First-principles data

AlBSb₂ (I-42d, tetragonal)
functional: r2SCAN meta-GGA
directionally averaged hole effective mass (harmonic mean): 0.271 m_e
mixing enthalpy with respect to P42/mnm AlSb and P42/mnm BSb: 189.3 meV per atom

H₂ILa (P-3m1, trigonal)
functional: PBEsol+D3
directionally averaged hole effective mass (harmonic mean): 0.851 m_e

BaO₈P₂Se (C2/m, monoclinic)
functional: SG4
remark: doubtful
directionally averaged hole effective mass (harmonic mean): 2.581 m_e

KRbTiBrCl5 (Imm2)
functional: r2SCAN meta-GGA
remark: doubtful
directionally averaged hole effective mass (harmonic mean): 1.231 m_e

Sn5SiN8 (R-3m)
functional: HSE06 hybrid DFT
directionally averaged hole effective mass (harmonic mean): 0.762 m_e
mixing enthalpy with respect to Fd-3m Si₃N₄ and Fd-3m Sn₃N₄: 93.47 meV per atom

H₃LiOS (C2/m, monoclinic)
functional: r2SCAN+D3(BJ)
directionally averaged hole effective mass (harmonic mean): 1.547 m_e

AgCs₆CuK₄Sb₄ (P2/m, monoclinic)
functional: GGA-PBEsol
remark: doubtful
directionally averaged hole effective mass (harmonic mean): 1.220 m_e

Si4SOSe6 (Cm)
functional: r2SCAN+D3(BJ)
directionally averaged hole effective mass (harmonic mean): 2.047 m_e

Ga₂GeS (I-42d, tetragonal)
functional: GLLB-SC
remark: doubtful
directionally averaged hole effective mass (harmonic mean): 0.269 m_e

ordered ZnS₀.₂₅Te₀.₇₅ (I-42m, tetragonal)
functional: PBEsol+D3
directionally averaged hole effective mass (harmonic mean): 0.223 m_e

InN₃Sc₂ (I4/mmm, tetragonal)
functional: DFT-LDA
remark: doubtful
directionally averaged hole effective mass (harmonic mean): 0.370 m_e

At₂Br (C2, monoclinic), free-standing 2D crystal, 3 layers thick
functional: rVV10
directionally averaged hole effective mass (harmonic mean): 0.891 m_e